Computed values

When TaNbB3 [Amm2, no. 38] (m/n superlattice, m = 1, n = 1) is calculated with r2SCAN, the mean bond length at the Ta site for 7-fold coordination is 2.421 Å.